Calculated properties

Cl_O in amorphous Ga-Zn oxide (Ga:Zn = 5:1) by HSE06 (remark: a learned potential made the glass; not checked against measurements; the sites that gave a value needn't be typical) -> standard deviation across sites of the reaction energy ΔE for V_O (q = +2) + ½Cl2 → filled vacancy (q = +1) at EF = E_CBM 0.71 eV
F on O's site in amorphous Ga-Zn oxide (Ga:Zn = 1:5) by HSE06 (remark: a learned potential made the glass; not checked against measurements) -> standard deviation across sites of the reaction energy ΔE for V_O (q = 0) + ½F2 → filled vacancy (q = +1) at EF = E_CBM 0.34 eV